DFT results

* rutile MgF2 (P42/mnm), (110) surface: r2SCAN VBM depth below vacuum 9.3 eV
* BiPt2P7F24 (R3m), (11-20) surface: r2SCAN+rVV10 VBM depth below vacuum 7.0 eV
* (001)-oriented Tl2CuVSe4 surface (#70): r2SCAN+rVV10 VBM depth below vacuum 5.0 eV
* (001)-oriented Bi3VO7 surface (#2): r2SCAN VBM depth below vacuum 6.2 eV
* CaC2O4 (calcium oxalate) (#53), (100) surface plane: r2SCAN VBM depth below vacuum 7.2 eV
* LiAlF4 (lithium tetrafluoroaluminate) (#14), (011) surface plane: r2SCAN VBM depth below vacuum 9.6 eV
* CuAl3PN5 (P21), (101) surface: r2SCAN VBM depth below vacuum 4.1 eV
* Ge(SeO3)2 (Pa-3), (100) surface: r2SCAN+rVV10 VBM depth below vacuum 8.2 eV